First-principles data

1. Lu2Ti4O11 in C2/c, O_i defect: r2SCAN with HSE06 band edges (remark: further charges may be stable) E(+4/+1) - E_VBM 0.88 eV, E_CBM - E(+4/+1) 3.93 eV, E(+1/0) - E_VBM 1.14 eV, E_CBM - E(+1/0) 3.67 eV, E(0/-2) - E_VBM 2.69 eV, E_CBM - E(0/-2) 2.11 eV
2. GdTe in Fm-3m, (111) surface, ending in half a plane of Gd over Te: r2SCAN+rVV10 local magnetic moment of the topmost Gd atoms 7.27 Bohr magnetons
3. TlDySe2 in R-3m, Se_i defect: r2SCAN+rVV10 with HSE06 band edges (remark: further charges may be stable) no. of unpaired electrons for defect charge 0 0.00, no. of unpaired electrons for defect charge -1 1, no. of unpaired electrons for defect charge -2 0.00
4. Mg0.371Cd0.629Te in F-43m, disordered solid solution: r2SCAN+rVV10 ΔEf -0.70 eV per atom
5. Sc4Cu3Ag(100) in P4/mmm, outermost layer Cu3Ag, subsurface 4 Sc: DFT (r2SCAN) work function Φ 4.20 eV
6. AgCuInF6(001) in C2/c, outermost layer half a plane of Ag, subsurface F: DFT (r2SCAN) scalar surface stress ½ Tr f (positive if tensile) -0.3 N/m
7. SrGa3AlO7 in C2/c, random alloy: DFT (r2SCAN) mean atomic volume 13.9 Å3/atom
8. ScMgPt2Ga4(100) in Amm2, outermost layer Ga, subsurface MgPt: DFT (r2SCAN) work function Φ 4.35 eV